Calculated properties

Calculations on Tc_Si in 4H-SiC (4H polytype, charge +1, spin 1, on the quasi-cubic site of Si, about C3v symmetry, nucleus: C with 4 Si at 1.89 to 1.92 Å, 3.08 Å from the atom with the most spin) with HSE yield a principal ¹³C hyperfine coupling constant of smallest magnitude of 0.24 MHz, a principal ¹³C hyperfine coupling constant of intermediate magnitude of -1.62 MHz, a principal ¹³C hyperfine coupling constant of largest magnitude of -1.62 MHz and a core-polarization contribution to the ¹³C isotropic hyperfine coupling constant of 0.30 MHz.